Task: estimate the r2SCAN result for an O atom (bonded to 4 In; 2.63 Å from the defect) at an O vacancy holding two H (charge +2; as one H on metal and a hydroxyl; the missing O was bonded to 4 In; nearest metals In at 2.0 Å, In at 2.3 Å, In at 2.4 Å, In at 3.0 Å and In at 3.7 Å) in In2O3 in the amorphous state (remark: such values missed their lab check; a learned potential made the glass).
Answer: ¹⁷O quadrupolar coupling constant C_Q 2.76 MHz and EFG asymmetry parameter η 0.60

Task: estimate the LAK on r2SCAN geometries result for an O atom (neighbours Zn at 1.99 Å (which has 4 O), In at 2.09 Å (6 O), In at 2.10 Å (6 O), Zn at 2.11 Å (3 O); 2.53 Å from the defect) at interstitial H (charge -1; as H on metal; nearest metals Zn at 1.6 Å, Zn at 1.9 Å, Zn at 2.6 Å, Ga at 2.8 Å and Zn at 3.2 Å) in amorphous In-Ga-Zn oxide (In:Ga:Zn = 1:1:2) (remark: such values missed their lab check; a learned potential made the glass; usually not the lowest form at this charge).
Answer: ¹⁷O quadrupolar coupling constant C_Q 1.55 MHz and EFG asymmetry parameter η 0.47

Task: estimate the r2SCAN result for an O atom (bonded to 4 In; 2.64 Å from the defect) at interstitial H (charge -1; as H on metal; nearest metals In at 1.8 Å, Ga at 2.1 Å, Ga at 2.6 Å, Ga at 2.8 Å and Ga at 2.8 Å) in amorphous InGaZnO4 quenched at 3 K/ps (remark: such values missed their lab check; a learned potential made the glass; usually not the lowest form at this charge; includes a lasting rearrangement of the glass).
Answer: ¹⁷O quadrupolar coupling constant C_Q 3.30 MHz and EFG asymmetry parameter η 0.39

Q: What does r2SCAN give for an O atom (bonded to 4 Zn at 1.91 to 2.02 Å) (the higher in coupling of 2 such) in amorphous ternary oxide containing gallium and zinc in a mole ratio of 1 to 5 (defect-free, melt-quenched sample 2) (remark: such values missed their lab check; a learned potential made the glass)?
A: The ¹⁷O quadrupolar coupling constant C_Q is -1.61 MHz and the EFG asymmetry parameter η is 0.64.